Relaxed structures from a DFT study of these cases:
- B on Si's site with added H near the interface of SiO2 on Si(001) (model 2)
- B on Si's site near the interface of SiO2 on Si(001) (model 2)

They can include metastable forms and reference structures, such as a clean host or a free molecule. Learned potentials proposed many of the starting structures, and made any amorphous part.

A periodic cell (BH6O84Si166, charge -1), relaxed in r2SCAN:
257
Lattice="12.1738 0 0 0 12.1738 0 0.0833 -0.0539 29.9199" pbc="T T T"
H 12.112 8.186 0.057
Si 9.055 6.948 0.205
Si 7.017 10.747 0.55
Si 4.098 5.253 0.667
O 7.842 7.934 0.665
Si 0.929 0.409 0.82
O 8.596 5.575 0.929
H 3.524 1.234 1.125
Si 10.049 3.009 1.094
O 3.868 6.805 1.059
Si 11.154 7.756 1.091
O 2.04 11.424 1.146
Si 4.91 1.762 1.223
Si 0.011 4.096 1.225
Si 10.902 11.644 1.261
Si 7.312 8.841 1.948
O 2.985 9.104 1.887
Si 6.142 0.056 2.221
Si 8.728 4.594 2.238
Si 1.128 2.337 2.3
Si 4.733 3.763 2.369
Si 3.539 7.654 2.418
Si 9.916 1.151 2.486
Si 12.049 6.071 2.465
Si 10.988 9.656 2.468
Si 2.509 10.567 2.46
Si 6.733 4.277 3.54
Si 5.583 8.003 3.514
Si 7.926 0.664 3.644
Si 9.028 9.19 3.627
Si 4.347 11.5 3.623
Si 2.954 3.01 3.683
Si 1.792 6.679 3.706
Si 10.269 5.462 3.825
Si 0.632 10.224 3.832
Si 11.643 1.815 3.88
Si 6.127 6.13 4.905
Si 3.675 1.169 4.983
Si 7.306 2.482 4.997
Si 4.937 9.718 5.025
Si 8.489 10.995 5.025
Si 2.389 4.843 5.056
Si 9.637 7.353 5.053
Si 0.047 12.109 5.135
Si 10.97 3.66 5.163
Si 1.221 8.433 5.174
Si 4.288 5.483 6.318
Si 1.892 0.567 6.426
Si 5.486 1.835 6.359
Si 9.111 3.039 6.434
Si 7.855 6.708 6.414
Si 11.501 7.891 6.441
Si 3.101 9.097 6.413
Si 6.703 10.363 6.415
Si 10.334 11.542 6.412
Si 0.616 4.275 6.493
Si 6.097 0.017 7.749
Si 4.883 3.664 7.727
Si 9.739 1.198 7.77
Si 1.251 2.404 7.781
Si 8.501 4.879 7.775
Si 12.144 6.093 7.828
Si 3.681 7.276 7.758
Si 7.28 8.535 7.78
Si 10.938 9.732 7.792
Si 2.483 10.925 7.784
Si 7.923 0.589 9.122
Si 11.584 1.783 9.128
Si 3.068 3.043 9.127
Si 6.69 4.255 9.138
Si 1.834 6.72 9.134
Si 5.467 7.921 9.146
Si 9.11 9.123 9.138
Si 0.622 10.337 9.127
Si 4.294 11.576 9.132
Si 10.32 5.467 9.166
Si 3.672 1.209 10.504
Si 7.293 2.395 10.478
Si 10.945 3.604 10.475
Si 2.446 4.88 10.471
Si 6.104 6.104 10.493
Si 9.73 7.322 10.507
Si 1.23 8.542 10.521
Si 4.873 9.763 10.504
Si 8.529 10.951 10.503
Si 12.197 12.14 10.524
Si 9.121 2.967 11.829
Si 0.602 4.255 11.799
Si 4.277 5.491 11.833
Si 1.863 0.573 11.888
Si 5.489 1.8 11.88
Si 7.918 6.731 11.873
Si 11.551 7.945 11.87
Si 3.049 9.193 11.884
Si 6.701 10.371 11.856
Si 10.365 11.509 11.886
Si 8.504 4.823 13.119
Si 12.133 6.076 13.144
Si 9.715 1.144 13.228
Si 1.259 2.451 13.151
Si 4.909 3.665 13.191
Si 3.695 7.344 13.16
Si 7.349 8.602 13.237
Si 10.988 9.73 13.341
Si 6.036 12.131 13.273
Si 2.436 10.956 13.366
Si 1.813 6.731 14.397
Si 11.611 1.798 14.462
Si 3.083 3.06 14.515
Si 10.287 5.425 14.481
Si 5.524 7.951 14.537
Si 7.868 0.529 14.611
Si 6.737 4.28 14.554
Si 9.14 9.165 14.714
Si 0.607 10.353 14.79
Si 4.274 11.516 14.767
Si 2.599 5.008 15.726
Si 11.014 3.604 15.796
Si 7.375 2.442 15.874
Si 6.32 6.197 15.871
Si 9.397 7.108 15.884
Si 12.171 0.162 16.044
Si 3.679 1.307 15.969
Si 1.175 8.348 15.982
Si 4.848 9.572 16.12
Si 8.497 10.993 16.161
O 7.867 6.654 16.447
Si 0.665 4.487 16.972
Si 11.493 7.283 17.129
Si 9.351 2.624 17.157
Si 4.25 5.941 17.174
Si 10.106 0.295 17.256
Si 5.526 2.079 17.255
Si 3.24 8.159 17.286
Si 1.821 0.95 17.365
Si 6.741 9.991 17.534
O 12.137 5.853 17.594
O 5.309 3.482 18.006
H 2.198 11.976 18.231
O 5.928 0.927 18.337
Si 1.642 3.078 18.535
O 11.317 8.049 18.546
O 9.116 3.425 18.597
B 4.356 4.298 18.713
O 3.099 3.632 18.923
O 2.971 8.542 18.876
Si 6.021 11.644 19.013
O 9.924 10.162 19.149
Si 7.234 8.384 19.337
O 6.24 7.091 19.432
O 8.801 7.87 19.438
Si 10.504 11.651 19.405
Si 10.223 8.64 19.55
O 4.563 11.293 19.642
O 12.08 11.663 19.846
O 0.73 3.038 19.888
O 4.907 4.812 19.925
Si 8.973 3.21 20.196
O 7.087 11.714 20.244
O 7.976 1.975 20.473
Si 5.342 6.227 20.506
Si 2.941 8.259 20.469
H 6.973 9.18 20.56
O 9.678 0.022 20.696
O 10.434 2.856 20.784
O 2.359 12.112 20.81
O 4.035 7.136 20.895
O 1.428 7.891 20.93
Si 8.15 0.467 21.018
O 8.346 4.471 21.003
O 10.952 8.653 20.987
Si 3.683 11.179 20.983
Si 11.993 2.761 21.173
O 3.291 9.639 21.237
Si 0.779 12.073 21.16
O 0.23 1.302 21.736
Si 12.186 7.888 21.706
O 6.271 5.892 21.823
O 11.702 6.348 21.788
O 4.569 11.647 22.248
Si 7.335 4.747 22.254
O 0.634 10.96 22.3
O 0.064 3.815 22.362
H 7.934 0.371 22.465
O 6.62 3.352 22.712
Si 11.97 5.278 22.954
O 0.106 8.602 23.175
O 8.182 5.224 23.57
Si 12.206 10.177 23.554
O 4.957 1.55 23.732
O 1.109 5.787 23.729
Si 4.587 -0.016 23.769
O 10.693 10.718 23.791
O 10.761 5.329 24.011
Si 6.108 2.618 24.06
O 3.123 11.905 24.417
Si 9.371 4.797 24.589
O 9.511 3.181 24.704
O 5.685 11.398 24.67
O 7.306 1.837 24.845
O 8.188 10.639 24.778
O 5.583 6.356 24.944
O 0.943 10.471 24.874
O 5.472 3.741 25.026
O 3.213 5.208 25.004
O 6.304 8.877 24.969
Si 9.711 11.092 25.018
O 9.656 0.538 25.21
Si 1.63 5.4 25.189
Si 8.82 1.914 25.426
Si 6.713 10.387 25.366
Si 4.728 5.086 25.467
Si 2.364 10.967 25.484
O 0.951 3.977 25.619
Si 6.017 7.593 25.886
O 3.292 9.701 25.884
O 9.157 5.456 26.06
O 1.274 6.618 26.203
O 10.286 10.19 26.231
O 2.896 2.446 26.55
O 7.338 7.233 26.745
O 0.434 1.554 26.826
Si 1.363 2.907 26.77
O 4.82 7.892 26.932
O 2.129 11.748 26.879
O 8.782 2.229 27.012
O 6.672 10.525 27
O 4.723 5.136 27.087
H 3.612 2.643 27.164
Si 8.25 6.013 27.275
Si 3.707 8.994 27.288
O 11.995 8.499 27.493
Si 1.072 7.43 27.59
Si 11.109 9.874 27.572
Si 0.888 0.226 27.673
O 7.291 4.791 27.765
O 2.399 8.303 27.941
O 11.992 11.206 27.861
O 5.406 2.903 28.075
Si 5.751 4.495 28.139
O 1.142 3.687 28.153
O 5.489 0.283 28.273
O 4.404 10.046 28.319
Si 5.821 10.856 28.368
O 9.274 0.151 28.497
Si 8.87 1.722 28.527
O 9.132 6.581 28.517
O 0.896 6.276 28.733
O 9.988 9.784 28.765
Si 5.85 1.667 29.04
O 1.268 0.738 29.167
O 7.445 1.823 29.279
Si 1.294 4.787 29.304
O 9.865 2.648 29.402
O 5.467 5.125 29.592
Si 9.381 11.094 29.588
O 2.863 4.733 29.762

A periodic cell (BH6O84Si166, net moment 1 μB), relaxed in r2SCAN:
257
Lattice="12.1738 0 0 0 12.1738 0 0.0833 -0.0539 29.9199" pbc="T T T"
H 12.126 8.19 0.056
Si 9.069 6.956 0.202
Si 7.028 10.752 0.541
Si 4.108 5.254 0.66
O 7.852 7.94 0.66
Si 0.936 0.415 0.813
O 8.606 5.582 0.922
H 3.528 1.238 1.117
Si 10.06 3.015 1.088
O 3.865 6.805 1.053
Si 11.164 7.763 1.088
O 2.045 11.43 1.14
Si 4.914 1.766 1.216
Si 0.023 4.104 1.219
Si 10.91 11.651 1.257
Si 7.317 8.848 1.938
O 2.988 9.108 1.882
Si 6.147 0.06 2.212
Si 8.734 4.599 2.228
Si 1.133 2.342 2.295
Si 4.737 3.766 2.364
Si 3.541 7.657 2.409
Si 9.921 1.158 2.48
Si 12.054 6.076 2.461
Si 10.995 9.662 2.463
Si 2.514 10.572 2.452
Si 6.738 4.283 3.53
Si 5.587 8.009 3.504
Si 7.929 0.671 3.634
Si 9.032 9.197 3.618
Si 4.352 11.506 3.614
Si 2.957 3.015 3.677
Si 1.796 6.686 3.701
Si 10.272 5.467 3.818
Si 0.637 10.23 3.827
Si 11.647 1.821 3.873
Si 6.129 6.136 4.894
Si 3.677 1.175 4.974
Si 7.307 2.489 4.987
Si 2.392 4.849 5.049
Si 9.638 7.359 5.042
Si 4.938 9.723 5.014
Si 8.491 11.003 5.014
Si 0.049 12.115 5.128
Si 10.97 3.664 5.156
Si 1.223 8.439 5.169
Si 5.487 1.843 6.348
Si 4.291 5.492 6.308
Si 1.894 0.574 6.418
Si 9.109 3.045 6.425
Si 7.855 6.716 6.402
Si 11.499 7.896 6.431
Si 3.104 9.104 6.405
Si 6.703 10.371 6.402
Si 10.334 11.549 6.401
Si 0.615 4.281 6.483
Si 6.095 0.025 7.736
Si 4.883 3.673 7.716
Si 3.683 7.283 7.75
Si 9.736 1.202 7.76
Si 1.249 2.411 7.771
Si 8.499 4.887 7.762
Si 12.14 6.099 7.817
Si 7.278 8.544 7.767
Si 10.933 9.737 7.779
Si 2.483 10.931 7.776
Si 7.919 0.593 9.112
Si 11.579 1.793 9.115
Si 3.067 3.053 9.114
Si 6.689 4.266 9.126
Si 1.831 6.726 9.12
Si 5.469 7.931 9.139
Si 9.104 9.134 9.127
Si 0.616 10.344 9.111
Si 4.295 11.587 9.12
Si 10.315 5.475 9.156
Si 3.67 1.22 10.49
Si 7.298 2.406 10.46
Si 10.94 3.613 10.466
Si 2.444 4.888 10.458
Si 6.104 6.114 10.486
Si 9.719 7.331 10.493
Si 1.22 8.547 10.502
Si 4.873 9.775 10.495
Si 8.52 10.957 10.499
Si 12.186 12.146 10.504
Si 9.118 2.973 11.824
Si 0.599 4.267 11.784
Si 4.273 5.504 11.821
Si 11.536 7.959 11.85
Si 1.852 0.578 11.859
Si 5.496 1.813 11.855
Si 7.916 6.733 11.872
Si 3.039 9.205 11.856
Si 6.695 10.374 11.862
Si 10.355 11.528 11.875
Si 1.243 2.45 13.124
Si 8.512 4.827 13.122
Si 12.111 6.089 13.121
Si 3.676 7.362 13.139
Si 9.713 1.157 13.232
Si 4.922 3.677 13.167
Si 7.34 8.595 13.245
Si 6.045 -0.015 13.26
Si 10.969 9.746 13.318
Si 2.418 10.963 13.334
Si 1.774 6.785 14.364
Si 11.609 1.818 14.466
Si 3.086 3.054 14.456
Si 10.296 5.421 14.491
Si 5.492 7.965 14.54
Si 7.865 0.544 14.626
Si 6.738 4.289 14.554
Si 9.139 9.174 14.713
Si 4.262 11.542 14.712
Si 0.582 10.382 14.758
Si 2.557 5.003 15.61
Si 11.04 3.614 15.831
Si 3.659 1.314 15.929
Si 7.4 2.479 15.899
Si 6.364 6.211 15.877
Si 9.424 7.119 15.876
Si 12.16 0.172 16.035
Si 1.128 8.399 15.968
Si 4.854 9.649 16.086
Si 8.489 10.993 16.167
O 7.888 6.677 16.455
Si 4.152 6.148 16.95
Si 0.726 4.5 16.991
Si 5.514 2.033 17.189
Si 9.379 2.622 17.204
Si 11.495 7.282 17.153
Si 3.197 8.341 17.219
Si 10.106 0.284 17.263
Si 1.828 0.929 17.356
Si 6.723 9.99 17.543
O 12.205 5.873 17.598
H 2.218 11.956 18.216
O 5.937 0.947 18.336
O 3.689 5.539 18.41
Si 1.585 3 18.581
O 11.255 8.004 18.578
O 9.164 3.397 18.661
O 3.014 8.524 18.852
Si 6.008 11.653 19.021
O 9.902 10.15 19.161
O 3.039 3.413 19.27
B 3.849 4.513 19.292
Si 7.157 8.323 19.349
O 6.206 6.974 19.437
Si 10.491 11.637 19.412
O 8.738 7.878 19.487
Si 10.176 8.627 19.581
O 4.539 11.33 19.626
O 0.501 2.955 19.793
O 12.064 11.653 19.858
O 4.811 4.712 20.244
O 7.073 11.702 20.248
Si 8.937 3.204 20.257
O 7.923 1.973 20.492
Si 2.935 8.277 20.453
Si 5.33 6.229 20.619
H 6.808 9.104 20.56
O 9.656 0.038 20.682
O 2.341 12.132 20.796
O 4.023 7.155 20.931
O 1.414 7.916 20.885
Si 8.128 0.463 21.03
O 10.346 2.859 20.964
O 8.281 4.49 20.996
O 10.923 8.641 21.007
Si 3.668 11.207 20.976
Si 11.931 2.738 21.203
O 3.286 9.66 21.206
Si 0.766 12.067 21.171
Si 12.185 7.891 21.701
O 0.211 1.291 21.756
O 11.73 6.344 21.779
O 6.299 5.95 21.899
O 4.559 11.67 22.234
O 0.153 3.829 22.31
Si 7.346 4.77 22.305
O 0.652 10.948 22.302
H 7.923 0.352 22.476
O 6.617 3.383 22.748
Si 12.016 5.273 22.943
O 0.126 8.596 23.168
O 8.231 5.233 23.589
Si 12.223 10.17 23.564
O 4.967 1.555 23.733
O 1.146 5.791 23.721
Si 4.595 -0.01 23.766
O 10.712 10.714 23.792
O 10.805 5.287 23.995
Si 6.115 2.62 24.087
O 3.134 11.904 24.415
Si 9.418 4.784 24.605
O 5.703 11.392 24.639
O 9.531 3.168 24.709
O 7.321 1.829 24.843
O 8.203 10.635 24.765
O 5.61 6.346 24.949
O 0.964 10.459 24.876
O 3.236 5.214 25.009
O 6.32 8.873 24.952
Si 9.725 11.085 25.02
O 5.482 3.731 25.065
O 9.67 0.529 25.216
Si 1.653 5.403 25.189
Si 8.833 1.904 25.433
Si 6.727 10.385 25.351
Si 4.745 5.088 25.488
Si 2.384 10.963 25.488
O 0.974 3.977 25.607
Si 6.047 7.593 25.879
O 3.32 9.702 25.88
O 9.21 5.45 26.07
O 1.285 6.62 26.199
O 10.297 10.177 26.229
O 2.914 2.453 26.559
O 7.381 7.238 26.719
O 0.452 1.555 26.814
Si 1.378 2.91 26.766
O 4.857 7.898 26.931
O 2.144 11.746 26.88
O 8.786 2.228 27.014
O 6.68 10.531 26.983
O 4.736 5.151 27.105
H 3.626 2.655 27.175
Si 8.283 6.018 27.27
Si 3.735 8.992 27.285
O 12.018 8.504 27.494
Si 1.093 7.433 27.588
Si 11.125 9.874 27.572
Si 0.901 0.23 27.667
O 7.311 4.806 27.758
O 2.427 8.298 27.932
O 12 11.212 27.851
O 5.433 2.914 28.075
O 1.138 3.695 28.144
Si 5.775 4.506 28.146
O 5.507 0.291 28.263
O 4.423 10.05 28.316
Si 5.837 10.864 28.356
O 9.286 0.151 28.493
Si 8.882 1.721 28.53
O 9.155 6.592 28.515
O 0.917 6.282 28.733
O 10.005 9.784 28.766
Si 5.866 1.673 29.037
O 1.274 0.744 29.162
O 7.461 1.822 29.288
Si 1.309 4.79 29.297
O 9.88 2.65 29.398
O 5.491 5.13 29.602
Si 9.393 11.095 29.584
O 2.882 4.726 29.745

A periodic cell (BH6O84Si166, charge -1), relaxed in r2SCAN:
257
Lattice="12.1738 0 0 0 12.1738 0 0.0833 -0.0539 29.9199" pbc="T T T"
H 12.128 8.178 0.052
Si 9.072 6.943 0.195
Si 7.028 10.74 0.542
Si 4.115 5.245 0.661
O 7.857 7.927 0.656
Si 0.939 0.403 0.814
O 8.611 5.567 0.915
H 3.53 1.229 1.114
Si 10.063 3.003 1.086
O 3.878 6.798 1.052
Si 11.168 7.75 1.085
O 2.049 11.417 1.138
Si 4.917 1.756 1.216
Si 0.026 4.091 1.217
Si 10.913 11.638 1.257
Si 7.323 8.834 1.938
O 2.995 9.098 1.878
Si 6.15 0.049 2.213
Si 8.739 4.589 2.226
Si 1.138 2.331 2.296
Si 4.743 3.756 2.365
Si 3.549 7.648 2.41
Si 9.925 1.146 2.479
Si 12.06 6.064 2.459
Si 11 9.649 2.462
Si 2.519 10.561 2.452
Si 6.745 4.273 3.531
Si 5.594 7.999 3.505
Si 7.934 0.66 3.635
Si 9.038 9.185 3.618
Si 4.356 11.495 3.616
Si 2.963 3.005 3.678
Si 1.803 6.675 3.7
Si 10.278 5.456 3.817
Si 0.643 10.219 3.827
Si 11.651 1.809 3.874
Si 6.137 6.126 4.897
Si 3.683 1.165 4.977
Si 7.314 2.479 4.989
Si 9.646 7.348 5.043
Si 4.946 9.713 5.016
Si 8.498 10.992 5.016
Si 2.398 4.839 5.051
Si 0.056 12.104 5.13
Si 10.976 3.654 5.157
Si 1.23 8.428 5.169
Si 4.298 5.482 6.311
Si 1.901 0.564 6.421
Si 5.494 1.833 6.351
Si 9.116 3.035 6.428
Si 7.864 6.706 6.405
Si 11.507 7.885 6.433
Si 3.112 9.094 6.406
Si 6.711 10.362 6.405
Si 10.341 11.538 6.404
Si 0.622 4.27 6.485
Si 6.104 0.016 7.74
Si 4.891 3.663 7.72
Si 9.744 1.193 7.764
Si 1.257 2.401 7.774
Si 8.508 4.877 7.768
Si 12.148 6.087 7.819
Si 3.691 7.274 7.753
Si 7.287 8.534 7.77
Si 10.942 9.726 7.783
Si 2.493 10.921 7.778
Si 7.928 0.585 9.117
Si 11.588 1.782 9.121
Si 3.076 3.042 9.119
Si 6.697 4.256 9.132
Si 1.839 6.715 9.122
Si 5.478 7.922 9.142
Si 9.112 9.123 9.133
Si 0.627 10.332 9.113
Si 4.303 11.579 9.125
Si 10.324 5.464 9.162
Si 3.681 1.212 10.498
Si 7.305 2.396 10.469
Si 10.95 3.603 10.474
Si 2.454 4.88 10.462
Si 6.111 6.104 10.49
Si 9.726 7.319 10.501
Si 1.231 8.535 10.506
Si 4.883 9.766 10.499
Si 8.53 10.948 10.504
Si 12.199 12.134 10.507
Si 9.128 2.962 11.832
Si 0.612 4.255 11.791
Si 4.282 5.494 11.828
Si 1.862 0.57 11.866
Si 5.505 1.804 11.869
Si 7.923 6.717 11.88
Si 11.545 7.95 11.855
Si 3.046 9.199 11.861
Si 6.703 10.371 11.866
Si 10.367 11.522 11.876
Si 1.262 2.443 13.136
Si 8.507 4.808 13.135
Si 12.12 6.079 13.125
Si 3.685 7.356 13.144
Si 9.717 1.143 13.238
Si 4.931 3.671 13.18
Si 7.345 8.587 13.242
Si 10.98 9.739 13.322
Si 2.44 10.959 13.341
Si 6.054 12.147 13.274
Si 1.783 6.773 14.37
Si 11.617 1.812 14.463
Si 3.108 3.024 14.476
Si 10.302 5.404 14.49
Si 5.503 7.957 14.545
Si 7.872 0.558 14.637
Si 6.75 4.247 14.581
Si 9.143 9.168 14.711
Si 4.261 11.564 14.733
Si 0.597 10.382 14.759
Si 2.569 4.984 15.607
Si 11.03 3.597 15.837
Si 6.366 6.19 15.874
Si 9.425 7.108 15.866
Si 12.193 0.179 16.036
Si 3.79 1.351 15.982
Si 7.31 2.422 15.96
Si 1.137 8.396 15.97
Si 4.856 9.651 16.077
Si 8.496 10.991 16.156
O 7.892 6.667 16.448
Si 0.728 4.49 16.981
Si 4.163 6.117 16.956
Si 11.494 7.275 17.146
Si 10.121 0.286 17.238
Si 9.34 2.607 17.185
Si 3.213 8.321 17.215
Si 1.888 0.95 17.324
Si 5.452 2.314 17.43
Si 6.712 10.032 17.537
O 12.21 5.869 17.583
H 2.227 11.979 18.212
O 5.891 1.024 18.424
O 3.684 5.521 18.413
Si 1.57 2.997 18.582
O 11.235 7.973 18.583
O 9.174 3.36 18.668
O 3.015 8.525 18.848
Si 5.994 11.715 19.011
O 9.919 10.15 19.141
B 3.846 4.491 19.298
Si 7.13 8.35 19.345
O 2.951 3.458 19.373
O 6.189 6.99 19.435
Si 10.502 11.64 19.384
O 8.713 7.902 19.496
Si 10.162 8.627 19.572
O 4.544 11.303 19.628
O 0.42 2.899 19.739
O 12.071 11.647 19.854
O 7.074 11.691 20.241
Si 8.924 3.193 20.258
O 4.802 4.714 20.261
Si 2.928 8.276 20.445
O 7.913 1.968 20.527
Si 5.318 6.231 20.61
H 6.777 9.117 20.563
O 9.663 0.043 20.654
O 2.345 -0.035 20.806
O 4.015 7.161 20.939
O 1.403 7.912 20.872
Si 8.132 0.445 21.018
O 10.319 2.873 21.011
O 8.26 4.489 20.98
O 10.91 8.643 21.002
Si 3.666 11.199 20.968
Si 11.912 2.729 21.182
O 3.259 9.659 21.21
Si 0.767 12.072 21.163
Si 12.175 7.893 21.685
O 0.204 1.291 21.755
O 11.718 6.347 21.775
O 6.293 5.961 21.897
O 4.557 11.652 22.236
O 0.179 3.834 22.266
Si 7.333 4.773 22.288
O 0.649 10.957 22.303
H 7.949 0.307 22.468
O 6.602 3.39 22.749
Si 12.018 5.261 22.917
O 0.123 8.595 23.157
O 8.227 5.225 23.576
Si 12.221 10.167 23.553
O 4.961 1.546 23.73
O 1.139 5.78 23.714
Si 4.591 -0.02 23.76
O 10.708 10.706 23.792
O 10.808 5.255 23.976
Si 6.106 2.616 24.079
O 3.133 11.897 24.419
Si 9.414 4.772 24.586
O 5.698 11.387 24.644
O 9.524 3.157 24.709
O 7.312 1.824 24.839
O 8.199 10.619 24.766
O 5.602 6.334 24.95
O 0.96 10.45 24.873
O 3.227 5.206 25.013
O 6.31 8.865 24.951
Si 9.72 11.074 25.016
O 5.471 3.718 25.069
O 9.659 0.518 25.217
Si 1.642 5.394 25.181
Si 6.72 10.376 25.348
Si 8.823 1.895 25.429
Si 4.737 5.076 25.487
Si 2.379 10.953 25.483
O 0.966 3.969 25.608
Si 6.042 7.582 25.876
O 3.315 9.691 25.878
O 9.21 5.445 26.054
O 1.275 6.612 26.192
O 10.293 10.169 26.228
O 2.914 2.441 26.542
O 7.379 7.229 26.712
O 0.452 1.546 26.815
Si 1.38 2.9 26.761
O 4.855 7.888 26.932
O 2.141 11.732 26.878
O 8.778 2.214 27.012
O 6.676 10.518 26.982
O 4.73 5.14 27.106
H 3.627 2.635 27.16
Si 8.284 6.008 27.257
Si 3.731 8.983 27.282
O 12.015 8.494 27.492
Si 1.089 7.422 27.583
Si 11.121 9.865 27.569
Si 0.9 0.218 27.667
O 7.31 4.796 27.745
O 11.997 11.202 27.85
O 2.423 8.286 27.928
O 5.435 2.902 28.072
O 1.158 3.679 28.144
Si 5.774 4.495 28.141
O 5.507 0.28 28.263
O 4.419 10.04 28.314
Si 5.836 10.852 28.356
O 9.286 0.14 28.493
Si 8.88 1.709 28.527
O 9.154 6.578 28.507
O 0.916 6.267 28.726
O 10.002 9.774 28.764
Si 5.866 1.662 29.038
O 1.276 0.731 29.161
O 7.46 1.81 29.289
Si 1.314 4.779 29.296
O 9.88 2.639 29.393
O 5.496 5.117 29.598
Si 9.393 11.084 29.585
O 2.886 4.723 29.749
